r²SCAN run on Tl2SnCl6 (Fm-3m) finished: lattice constant a = 10.02 Å, density = 4.886 g/cm³, mean distance to the nearest neighbour = 2.688 Å, shortest distance from Cl to its first shell of neighbours = 2.444 Å, longest distance from Cl to its first shell of neighbours = 2.444 Å; vs experiment: a = 9.97 Å (K2PtCl6 type)